Task: estimate the DFT (PBE) result for the TiN/HfO2 (1.8 nm)/SiO2 (0.5 nm) stack with 1 Al in the cap plane, 3 N in the O plane and 4 W in the contact plane.
Answer: work of separation 6.20 J/m²

Task: estimate the PBEsol rigid separation result for HfN/HfO2/SiO2 (t_HfO2 = 2.2 nm, t_SiO2 = 0.7 nm, 1 C + 2 N in the O plane).
Answer: work of separation 8.38 J/m²

Task: estimate the PBE result for NiSi2-contacted silicon with the Pt-first A-type interface at a doping level of 3×10²⁰/cm³.
Answer: work of separation 1.86 J/m², Fermi level's depth in the slab's own bands 0.00 eV and log10 of the p-type contact resistivity -8.99 Ω cm²